| crystal | system | functional | remark | result |
|---|---|---|---|---|
| α-Al₂O₃ | O vacancy complexed with a La substitutional on Al (V_O–La_Al), charge +2, atom: O with 5 Al at 1.90 to 2.21 Å, 2.0 Å from the defect | PBEsol ΔSCF on r²SCAN geometries | such values missed their lab check | O 1s core-level shift (CLS) referenced to the ideal bulk crystal 1.19 eV |
| amorphous In-Zn oxide (In:Zn = 2:1) | O atom (neighbours Zn at 1.93 Å (which has 4 O), Zn at 2.07 Å (3 O), In at 2.16 Å (6 O), In at 2.41 Å (6 O); 3.54 Å from the defect) at an O vacancy (charge 0; the missing O was bonded to 1 In and 2 Zn; nearest metals Zn at 1.7 Å, In at 1.8 Å, Zn at 2.4 Å, In at 3.5 Å and In at 3.5 Å) | HSE06 ΔSCF on r²SCAN geometries | not checked against measurements; a learned potential made the glass; includes a lasting rearrangement of the glass | O 1s core-level binding energy shift relative to the O average in the defect-free film -0.07 eV |
| m-ZrO₂ | Ge substitutional on Zr complexed with a Ge substitutional on Zr (Ge_Zr–Ge_Zr), charge -2, atom: O with 1 Ge at 1.86 Å and 2 Zr at 2.20 to 2.24 Å, 1.9 Å from the defect | r²SCAN ΔSCF | such values missed their lab check | O 1s core-level shift relative to the same site in the perfect crystal -0.54 eV; ΔE_B(O 1s) relative to the perfect-crystal O site average -0.32 eV; initial-state O 1s binding-energy shift with respect to the corresponding site in the pristine crystal -0.41 eV; ΔE_B(O 1s) due to final-state effects (vs. the same site in the pristine host) -0.13 eV |
| amorphous InGaZn₄O₇ with an amorphous HfO₂ overlayer | O atom (bonded to 2 Zn at 1.92 to 2.12 Å and 1 In at 2.12 Å; 5.1 Å from the defect's centre; 2.5 Å into the amorphous InGaZn4O7 from the interface) at N on O's site with added H (charge 0; 6.8 Å into the amorphous InGaZn4O7 from the interface) in a stack | r²SCAN ΔSCF on HSE06 geometries | atoms' shifts narrowly missed their lab check; one small model of the interface | O 1s core-level shift relative to the same atom in the defect-free structure -0.01 eV |
| SiO₂ on (110)-oriented Si | O atom (bonded to 2 Si at 1.62 Å with an angle of 127°; 2.2 Å from the defect's centre; 5.3 Å into the amorphous SiO2 from the interface) at a Si dangling bond (backed by three O) with added Cl (charge 0; 4.6 Å into the amorphous SiO2 from the interface) in a stack | r²SCAN ΔSCF on HSE06 geometries | atoms' shifts narrowly missed their lab check; one small model of the interface | O 1s CLS vs. mean BE inside defect-free a-SiO₂ 0.02 eV |
| a-GaZnO (Ga:Zn = 1:2) | O atom (neighbours Ga at 1.81 Å (which has 4 O), Zn at 1.94 Å (4 O), Zn at 2.02 Å (4 O), Zn at 2.21 Å (4 O)), quenched structure 4, no defects | r²SCAN ΔSCF | not checked against measurements; a learned potential made the glass | O 1s core-level binding energy shift relative to the O average in the defect-free film 0.12 eV |
| pristine Mo(110) | O atom (bonded to C and Ru, and to Mo of the surface; one of 3 alike) of intact adsorbed Ru(acac)3, at a coverage of 0.65/nm² | RPBE ΔSCF on r²SCAN+rVV10 geometries | not checked against measurements; partly dissociated, with a bond stretched by over 18%; at best metastable, as a reacted form is lower | E_B(O 1s) + Φ(adsorbate-free surface) − E_B(O 1s of O bonded to 2 H in gas-phase H₂O) -3.88 eV |
| amorphous form of In₂O₃ | O atom (neighbours In at 2.07 Å (which has 5 O), In at 2.12 Å (5 O), In at 2.17 Å (6 O), In at 2.29 Å (5 O); 2.72 Å from the defect) at interstitial H (charge -1; as H on metal; nearest metals In at 1.7 Å, In at 3.1 Å, In at 3.1 Å, In at 3.2 Å and In at 3.5 Å) | HSE06 ΔSCF on r²SCAN geometries | not checked against measurements; a learned potential made the glass; usually not the lowest form at this charge; includes a lasting rearrangement of the glass; without the cell's charged background, about 0.2 eV higher per unit of positive charge | O 1s core-level binding energy shift relative to the O average in the defect-free film -0.32 eV |
| amorphous Ga-Zn oxide (Ga:Zn = 5:1) | O atom (neighbours Ga at 1.87 Å (which has 4 O), Ga at 1.88 Å (5 O), Ga at 1.89 Å (4 O); 2.45 Å from the defect) at an O vacancy (charge 0; the missing O was bonded to 2 Ga and 1 Zn; nearest metals Ga at 1.3 Å, Zn at 1.8 Å, Ga at 2.4 Å, Ga at 2.9 Å and Zn at 3.5 Å) | HSE06 ΔSCF on r²SCAN geometries | not checked against measurements; a learned potential made the glass | O 1s core-level binding energy shift relative to the O average in the defect-free film 0.37 eV |
| hydroxylated (0001) slab of hexagonal La₂O₃ (OH coverage: 10.0 nm⁻²) | surface O atom (bonded to 2 La, and to Ta of the adsorbate; 0.1 Å above the adsorbate-free surface's top heavy atom) beside the adsorbed product of the step O-H* + Ta(NMe2)5 → O-Ta(NMe2)4* + HNMe2, at a coverage of 0.83/nm² | PBEsol ΔSCF on r²SCAN+rVV10 geometries | its lab check passed, but had no case like this; one of several forms of this termination; the surface is metastable, as it has a lower form; the substrate's O line converged slowly; the product may have lower forms; a little less sure, as it converged slowly | O 1s chemical shift referenced to the substrate's own O 1s line 0.65 eV |
| amorphous InGaZn₄O₇ with an amorphous Al₂O₃ overlayer | O atom (bonded to 2 Al at 1.73 to 1.78 Å and 1 Zn at 1.91 Å; 2.9 Å from the defect's centre; 0.8 Å into the amorphous Al2O3 from the interface) at an O vacancy with added 2 H (charge +2; 0.1 Å into the amorphous Al2O3 from the interface) in a stack | r²SCAN ΔSCF on HSE06 geometries | atoms' shifts narrowly missed their lab check; one small model of the interface; includes a wider rearrangement of the stack; atoms move off their sites | O 1s CLS vs. mean BE inside defect-free a-Al₂O₃ 0.34 eV |
| amorphous InGaZnO₄ with an amorphous HfO₂ overlayer | O atom (bonded to 3 Zn at 1.92 to 2.09 Å and 1 In at 2.10 Å; 2.9 Å from the defect's centre; 0.2 Å into the amorphous InGaZnO4 from the interface) at an O vacancy with added F (charge +1; 0.9 Å into the amorphous InGaZnO4 from the interface) in a stack | r²SCAN ΔSCF on HSE06 geometries | atoms' shifts narrowly missed their lab check; one small model of the interface; includes a wider rearrangement of the stack | O 1s CLS vs. mean BE inside defect-free a-InGaZnO₄ -0.15 eV |